## O-precovered Ru(0001) (θ = 0.25 ML, hcp hollows, 2×2 structure), reaction MoO2Cl2 → MoOCl2* + O*, 1.01 nm² periodic slab model
r²SCAN+rVV10 results
remark: not checked against measurements
ΔE_rxn (separated reactants → adsorbed products): -1.99 eV

## cyclo[CCCHCHCCCHCH]* -> CHCHCCCHCHCC* on Al/Ir-terminated IrAl(110)
rev-vdW-DF2 results
remark: not checked against measurements
reaction energy for separately adsorbed reactants and products: 0.17 eV